Calculated properties

Within DD-PBE0 on r2SCAN geometries, amorphous La2O3 with one added Zn atom (Fermi level at mid-gap) (remark: not checked against measurements; a learned potential made the glass) is found to have a lowest-energy charge state of 2 e. Within r2SCAN+rVV10 on r2SCAN geometries, amorphous Zn2SiO4 with one added Ni atom (Fermi level at mid-gap) (remark: not checked against measurements; a learned potential made the glass) is found to have a lowest-energy charge state of 2 e.